r2SCAN run on CNb [Fm-3m], vacancy-assisted rhenium migration, Nb-site species + V_Nb pair, chemical-potential range cut off by elemental precipitation or spontaneous vacancies, stability against other compounds not imposed (remark: this method missed its lab check; diffusion in real samples may be far faster) finished: Q with thermal equilibrium vacancies (Nb-rich limit) = 7.16 eV, Q with thermal equilibrium vacancies (C-rich limit) = 7.10 eV
r2SCAN run on RuSi [Pm-3m], vacancy-assisted gallium migration, Si-site species + V_Si pair, chemical-potential range cut off by elemental precipitation or spontaneous vacancies, stability against other compounds not imposed (remark: this method missed its lab check; may not be converged with the cell's size; diffusion in real samples may be far faster) finished: Q with thermal equilibrium vacancies (Ru-rich limit) = 2.03 eV, Q with thermal equilibrium vacancies (Si-rich limit) = 2.30 eV
r2SCAN run on AlMo3 [Pm-3n], vacancy-assisted vanadium migration, Mo-site species + V_Mo pair, chemical-potential range cut off by elemental precipitation or spontaneous vacancies, stability against other compounds not imposed (remark: this method missed its lab check; an upper bound; diffusion in real samples may be far faster) finished: Q with thermal equilibrium vacancies (Mo-rich limit) = 6.68 eV, Q with thermal equilibrium vacancies (Al-rich limit) = 6.33 eV
r2SCAN run on CTa [Fm-3m], vacancy-assisted cadmium migration, Ta-site species + V_Ta pair, chemical-potential range cut off by elemental precipitation or spontaneous vacancies, stability against other compounds not imposed (remark: this method missed its lab check; an upper bound; diffusion in real samples may be far faster) finished: Q with thermal equilibrium vacancies (Ta-rich limit) = 7.83 eV, Q with thermal equilibrium vacancies (C-rich limit) = 7.20 eV
RPBE on r2SCAN geometries run on AlOs [Pm-3m], vacancy-assisted iron migration, Os-site species + V_Os pair, chemical-potential range cut off by elemental precipitation or spontaneous vacancies, stability against other compounds not imposed (remark: the same calculation in r2SCAN missed its lab check; an upper bound; diffusion in real samples may be far faster) finished: Q with thermal equilibrium vacancies (Os-rich limit) = 3.83 eV, Q with thermal equilibrium vacancies (Al-rich limit) = 3.11 eV
r2SCAN run on W [Im-3m], vacancy-assisted potassium migration, occupying the W lattice site, associated with a missing W atom (remark: this method missed its lab check on differences between solutes) finished: E_a for diffusion, equilibrium c_v = 4.72 eV, E_a for diffusion at constant c_v = 1.11 eV
PBEsol on r2SCAN geometries run on CMo [P-6m2], vacancy-assisted silver migration, Mo-site species + V_Mo pair, chemical-potential range cut off by elemental precipitation or spontaneous vacancies, stability against other compounds not imposed (remark: the same calculation in r2SCAN missed its lab check; diffusion in real samples may be far faster) finished: Q with thermal equilibrium vacancies (Mo-rich limit) = 8.81 eV, Q with thermal equilibrium vacancies (C-rich limit) = 8.36 eV
optB86b-vdW on r2SCAN geometries run on Mo3Si [Pm-3n], Na migration by the vacancy mechanism, on Mo's site, paired with a vacancy of Mo, rich limits set by the pure elements or spontaneous vacancies, ignoring other compounds (remark: the same calculation in r2SCAN missed its lab check; diffusion in real samples may be far faster) finished: Q with thermal equilibrium vacancies (Mo-rich limit) = 4.53 eV, Q with thermal equilibrium vacancies (Si-rich limit) = 4.13 eV
PBEsol on r2SCAN geometries run on CTa2 [P-3m1], vacancy-assisted scandium migration, Ta-site species + V_Ta pair, chemical-potential range cut off by elemental precipitation or spontaneous vacancies, stability against other compounds not imposed (remark: the same calculation in r2SCAN missed its lab check; diffusion in real samples may be far faster) finished: Q with thermal equilibrium vacancies (Ta-rich limit) = 8.75 eV, Q with thermal equilibrium vacancies (C-rich limit) = 7.75 eV
r2SCAN run on NZr [Fm-3m], vacancy-assisted antimony migration, Zr-site species + V_Zr pair, chemical-potential range cut off by elemental precipitation or spontaneous vacancies, stability against other compounds not imposed (remark: this method missed its lab check; diffusion in real samples may be far faster) finished: Q with thermal equilibrium vacancies (Zr-rich limit) = 5.65 eV, Q with thermal equilibrium vacancies (N-rich limit) = 3.43 eV
RPBE on r2SCAN geometries run on Ti [P63/mmc], vacancy-assisted bismuth migration, occupying the Ti lattice site, associated with a missing Ti atom (remark: the same calculation in r2SCAN missed its lab check on differences between solutes) finished: E_a for diffusion, equilibrium c_v = 2.37 eV, E_a for diffusion at constant c_v = 0.28 eV
PBEsol on r2SCAN geometries run on Al3Ni2 [P-3m1], vacancy-assisted silver migration, Ni-site species + V_Ni pair, chemical-potential range cut off by elemental precipitation or spontaneous vacancies, stability against other compounds not imposed (remark: the same calculation in r2SCAN missed its lab check; the whole cell distorts, so it may depend on the cell's size; an upper bound; diffusion in real samples may be far faster) finished: Q with thermal equilibrium vacancies (Ni-rich limit) = 4.67 eV, Q with thermal equilibrium vacancies (Al-rich limit) = 3.12 eV